Computed values

- V5RuGe2 (space group P-4m2), copper-on-ruthenium substitution, 1 in 4: OFR2 (remark: doubtful: it includes the strain energy of another functional's geometry) substitution energy E_sub 1.92 eV
- GaPSe3Te (space group P1), Si substituting for Ga, 1 in 6: DFT-PBEsol substitution energy E_sub 1.12 eV